Formula	Symmetry	Method	Highest spin moment in any atom-centred sphere [Bohr magnetons]
Co2GeO3	P-1, no. 2	r²SCAN+U	2.51